Simulation summary

strontium tin selenide (Sr2SnSe4) (Ama2, #40), substitutional bismuth impurity at the selenium site (4-fold site), sublattice concentration 1/16 by TASK -> net spin magnetisation per cell 1 μ_B, largest on-site spin moment 0.385 μ_B
H-phase Ti2AlC, substitutional zinc impurity at the titanium site, sublattice concentration 1/16 by hybrid DFT (HSE06) -> D(E) averaged from about 0.4 eV below to about 0.4 eV above EF 0.314 states/eV per atom
Y-Ag-Zn compound Y4Ag3Zn (P4/mmm, #123) by PET-OMat-S (machine-learned potential) -> elastic constant C44 33.25 GPa, polycrystalline Poisson's ratio ν (Hill average) 0.298, vL (polycrystal) 3.956 km/s, transverse elastic wave velocity in the polycrystal 2.120 km/s, elastic-constant Debye temperature TD 244.9 K
magnesium selenide (MgSe) (Pmmn, #59) by DD-r2SCANH -> calculated largest energy gap near the Fermi level 4.652 eV, calculated occupied-unoccupied gap 4.652 eV; vs measured: MgSe (zincblende, F-43m): band gap 4.0 eV
lithium cadmium gallium sulfide (LiCd2GaS4) (I-42m, #121) by DFT (r2SCAN) -> lattice parameter a 5.750 angstrom, lattice constant c 11.01 angstrom
niobium sulfide (Nb5S4) (I4/m, #87), substitutional phosphorus impurity at the sulfur site, sublattice concentration 1/12 by r2SCAN+SOC (remark: doubtful: it includes the strain energy of another functional's geometry) -> substitution energy 0.16 eV
SrNiSi2 (R-3m), As substituting for Si, 1 in 16 by vdW-DF2 -> substitution energy -0.07 eV
silver iron tin sulfide (Ag2FeSnS4) (Fmm2, #42) by PBEsol+U -> largest on-site spin moment 3.565 μ_B
vanadium molybdenum gallium carbide (VMo3Ga2C2) (P3m1, #156) by DFT (PBEsol) -> elastic constant C33 320.3 GPa, elastic constant C44 146.7 GPa, polycrystalline Poisson's ratio ν (Hill average) 0.266, vL (polycrystal) 6.465 km/s, transverse elastic wave velocity in the polycrystal 3.649 km/s, elastic-constant Debye temperature TD 518.9 K
W2IrCo (P4/mmm), neutral Co vacancy, 32-atom cell by SOGGA11 -> D(E) averaged from about 0.4 eV below to about 0.4 eV above EF 0.671 states/eV per atom
silver sulfide (AgS2) (Pa-3, #205), (001) facet, 15.3-Å-thick slab by BEEF-vdW (remark: doubtful: it includes the strain energy of another functional's geometry) -> E_surf 0.26 J m⁻²
Mg3Se2S (Pm, #6) by DFT (r2SCAN) -> ΔE_mix vs. R3m MgSe and R3m MgS 6.252 meV per atom
magnesium silicide (Mg2Si) (Fm-3m, #225), (311) facet, 22.9-Å-thick slab by rSCAN -> ionisation energy 3.90 eV
Sc4BiAsSe2 (P2/m, #10), neutral scandium vacancy (next to 1 As, 2 Bi and 3 Se), 32-site supercell by DFT (r2SCAN) -> average outward movement of the atoms coordinating the defect site -0.043 angstrom, max. displacement of host atoms 0.195 angstrom
In5PAs2Sb2(100) surface (Imm2, #44), 8.8-Å-thick slab by DFT-LDA -> electron affinity 4.14 eV
Co-Ni-Cu-Pt compound CoNi2CuPt (C2, #5) by PET-OMat-S (machine-learned potential) -> bulk modulus B0 190 GPa
rubidium cadmium zirconium fluoride (RbCdZrF7) (Cmcm, #63), substitutional bismuth impurity at the cadmium site, sublattice concentration 1/4 by AK13 -> calculated largest energy gap near the Fermi level 3.390 eV, calculated occupied-unoccupied gap 2.576 eV
LaSeCl(100) surface (Pnma, #62), 11.3-Å-thick slab by hybrid DFT (HSE06) -> E_surf 0.66 J m⁻²
Ag2CdSiSe2Te2 (Fmm2) by DFT (r2SCAN) -> lattice parameter a 8.495 angstrom, unit-cell parameter b 8.750 angstrom, lattice constant c 12.31 angstrom
scandium phosphide (Sc3P) (Pnma, #62) by SCAN+rVV10 -> D(E) averaged from about 0.4 eV below to about 0.4 eV above EF 0.909 states/eV per atom
α-germanium by DFT (r2SCAN) -> lattice parameter a 5.675 angstrom; vs measured: a = 5.658 Å (diamond, table headed low temperature)
La-Ru-In compound La9Ru4In5 (I4/mmm, #139), substitutional magnesium impurity at the indium site (8-fold site), sublattice concentration 1/10 by PET-OMat-S (machine-learned potential) -> substitution energy 0.86 eV
RbAgBr3 (I4/m), neutral Ag vacancy (site 2 of 2), 30-atom cell, from the pure elements by DFT (PBEsol) -> E_form 1.37 eV
Ru-Co-Ni-Al compound RuCoNiAl (I-4m2, #119), neutral boron at an interstitial site, 32-site supercell by HISS -> D(E) averaged from about 0.4 eV below to about 0.4 eV above EF 0.234 states/eV per atom, DOS spin polarization near EF -5.18 %, net spin magnetisation per cell 31.04 μ_B, largest on-site spin moment 2.324 μ_B